Computed values

rev-vdW-DF2 run on α-Al₂O₃(0001) hydroxylated to 15.3 bridge-bonded OH per nm², ordered monolayer of the silanetriol C6H7F9O3Si (O-H* + R-Si(OH)3 → O-Si(OH)2R* + H2O, R = 1H,1H,2H,2H-perfluorohexyl) (remark: not checked against measurements; the silanes aren't cross-linked; a small difference, which magnifies errors) finished: reaction energy per added molecule (on going from 2.56 to 3.41 per nm², negative if favourable) = -1.0 eV
BEEF-vdW on rev-vdW-DF2 geometries run on pristine (001) facet of monoclinic-phase WO₃, ordered monolayer of the carboxylic acid C12H25NO2 (R-COOH → RCOO* + H*, R = 11-aminoundecyl, H* on a surface anion) (remark: not checked against measurements; a small difference, which magnifies errors; at one density or more, protons moved, so the layer isn't quite the equation's product) finished: reaction energy per added molecule (on going from 1.84 to 3.69 per nm², negative if favourable) = -1.8 eV
rev-vdW-DF2 run on unmodified rhodium (111), ordered monolayer of the phosphonic acid C8H19O3P (R-PO(OH)2 → RPO3H* + ½ H2, R = octyl) (remark: not checked against measurements; a small difference, which magnifies errors) finished: reaction energy per added molecule (on going from 3.22 to 4.02 per nm², negative if favourable) = -2.2 eV, reaction energy per added molecule (on going from 4.02 to 4.60 per nm², negative if favourable) = -1.9 eV
rev-vdW-DF2 run on bare NiAl(110) surface, ordered monolayer of the amine C12H27N (R-NH2 → RNH2*, R = dodecyl) (remark: not checked against measurements; a small difference, which magnifies errors) finished: reaction energy per added molecule (on going from 3.46 to 4.33 per nm², negative if favourable) = -1.5 eV